Formula	Symmetry	Case	Theory	Remark	ΔE relative to P213 [meV per atom]
FeSi	No. 225	-	revPBE	not the ground state; doubtful: it includes the strain energy of another functional's geometry	745.5
GeRu	No. 194	hexagonal wurtzite as starting point	SCAN	doubtful: it includes the strain energy of another functional's geometry	518.3
NiSi	No. 59	-	SevenNet-l3i5 (machine-learned potential)	doubtful: it relaxed to a cell whose proportions differ from the given one's by over 8%	-26.96
RuSi	P4/nmm	-	DFT-PBEsol	doubtful: it includes the strain energy of another functional's geometry	176.1
CoSi	P63/mmc	-	RPBE	doubtful: it includes the strain energy of another functional's geometry	649.3